Formula & System & Functional & Remark & Forward-switching intrinsic E$_c$, from the steepest gradient of the energy–polarization path [MV/cm] & E$_c$,int from the path's maximum slope, backward direction [MV/cm] \\
\hline
ZrO$_2$:(Mg,Nb) in the polar Pca2₁ phase, on 3.12% and 6.25% of cation sites respectively & zero stress, single Zr$_{29}$Nb$_2$MgO$_{64}$ SQS, homogeneous polarization switching via the tetragonal phase & r²SCAN+rVV10 & this method missed its lab check; real films switch at far lower fields & 9.1 & 9.5 \\